formula; symmetry; system; experimental value; theory; remark; result
Cu3 In2 Pd3 Sb1 Sn1; Pm; (001) in-plane biaxial strain of +1.5%; -; BEEF-vdW; -; density of states within about 0.2 eV of the Fermi energy 0.293 states/eV per atom
Zr2NbSi2; P4/mbm; -3.6% uniaxial strain along [110]; -; rev-vdW-DF2; -; density of states within about 0.2 eV of the Fermi energy 0.426 states/eV per atom
Zr2Ta2NbFe; C2/m; -; -; SCAN; doubtful: the average over energy may be far from the value at the Fermi level itself, and can even change the other way; density of states within about 0.2 eV of the Fermi energy 0.833 states/eV per atom
B1 Cr2; I4/mcm; (001) in-plane biaxial strain of -1%; -; DFT-LDA; -; density of states within about 0.2 eV of the Fermi energy 0.868 states/eV per atom
Hg1 In4 Pd1; P4/mmm; -; -; GGA-PBEsol; -; "density of states within about 0.2 eV of the Fermi energy 0.355 states/eV per atom; arithmetic mean of the Voigt and Reuss shear moduli 21.45 GPa; Young's modulus (Voigt–Reuss–Hill average) 57.44 GPa; elastic tensor component C11 94.15 GPa; elastic tensor component C12 45.80 GPa; elastic tensor component C13 47.04 GPa"
C1 Ge1; P3m1; (0001) in-plane biaxial strain of -1%; -; r2SCAN+rVV10; -; "density of states within about 0.2 eV of the Fermi energy 0.178 states/eV per atom; strain-induced change in total energy 2.839 meV atom⁻¹; half-trace of the in-plane stress tensor (compression negative) -3.381 GPa"
Ga2 Pt1 Si1 Sr1; I4mm; -; -; GGA-PBEsol; -; density of states within about 0.2 eV of the Fermi energy 0.396 states/eV per atom
Pt1 Se6 Sn1 Ti1; P3m1; -1% uniaxial deformation along [1-100]; -; DFT-LDA; -; "density of states within about 0.2 eV of the Fermi energy 0.215 states/eV per atom; strain-induced change in total energy 0.701 meV atom⁻¹; uniaxial stress (+ tensile, − compressive) -1.051 GPa"
PtTa2Te5Se; Cm; -; -; OFR2; -; density of states within about 0.2 eV of the Fermi energy 0.225 states/eV per atom
As2 Co1 Re1; P63/mmc; -; -; rSCAN; -; density of states within about 0.2 eV of the Fermi energy 0.622 states/eV per atom
C15 NbCo2; Fd-3m; +3% uniaxial strain along [001]; -; DFT-LDA; -; "density of states within about 0.2 eV of the Fermi energy 1.536 states/eV per atom; strain-induced change in total energy 9.181 meV atom⁻¹; uniaxial stress (+ tensile, − compressive) 7.947 GPa"
Ge1 Se1 U1; I4/mmm; +1.5% uniaxial deformation along [001]; unstrained Ge1 Se1 U1 (UGeTe type, I4/mmm): ordered moment 0.3 μB (for U); r2SCAN meta-GGA; -; "density of states within about 0.2 eV of the Fermi energy 1.365 states/eV per atom; spin polarization ratio near the Fermi energy 86.25 %; largest on-site spin moment 2.089 μ_B"
La2Rh4FeAs3; P-4m2; -; -; GGA-PBEsol; -; "density of states within about 0.2 eV of the Fermi energy 0.576 states/eV per atom; spin polarization ratio near the Fermi energy -8.57 %; arithmetic mean of the Voigt and Reuss shear moduli 61.47 GPa; Young's modulus (Voigt–Reuss–Hill average) 162.7 GPa; elastic tensor component C11 226.2 GPa; elastic tensor component C12 99.02 GPa"
Co1 Cr1; Pnma; external pressure of 5 GPa; -; SOGGA11; -; density of states within about 0.2 eV of the Fermi energy 1.314 states/eV per atom
Ag1 La1 Ni4; F-43m; using the LaPt4Ag cell parameters; -; PBEsol+SOC; -; "density of states within about 0.2 eV of the Fermi energy 1.338 states/eV per atom; largest on-site spin moment 0.378 μ_B; largest single-atom μ_orb (magnitude) 0.055 μ_B"
Cr7 Ge1; Pm-3; -; -; TM; -; density of states within about 0.2 eV of the Fermi energy 0.831 states/eV per atom
C1 Ti1; P-6m2; -; -; PBEsol+SOC; -; density of states within about 0.2 eV of the Fermi energy 0.200 states/eV per atom
La2RhPt3Ge4; P-4m2; on the lattice of La2RhPt3Si4; -; GGA-PBEsol; doubtful; density of states within about 0.2 eV of the Fermi energy 0.567 states/eV per atom
WTi2Si2C5; R3m; -; -; SG4; -; density of states within about 0.2 eV of the Fermi energy 0.335 states/eV per atom
RuCu8; I4/mmm; -; -; MGGAC; -; density of states within about 0.2 eV of the Fermi energy 0.621 states/eV per atom
Ba1 Ge2 Pd1 Ru1; I-4m2; using the CaPdRuGe2 cell parameters; -; r2SCAN meta-GGA; -; density of states within about 0.2 eV of the Fermi energy 0.423 states/eV per atom
Ni1 Ta1; Pm-3m; -; -; DFT-LDA; -; "density of states within about 0.2 eV of the Fermi energy 1.257 states/eV per atom; Fermi velocity averaged over the Fermi surface 3.650 10⁵ m/s"
B2 Ru3 Y1; P6/mmm; -; -; GGA-PBEsol; -; density of states within about 0.2 eV of the Fermi energy 0.601 states/eV per atom
Al5 Co4 Mo1; P4/mmm; (001) in-plane biaxial strain of +2.4%; -; GGA-PBEsol; -; "density of states within about 0.2 eV of the Fermi energy 0.716 states/eV per atom; half-trace of the in-plane stress tensor (compression negative) 6.761 GPa"